Calculated properties

At the rMS-RPBEl level, Ru4AlSn3 in Im-3m (remark: doubtful: it includes the strain energy of another functional's geometry) shows a formation energy referenced to the Pm3̄m phases of RuAl and RuSn of -12.66 meV/atom.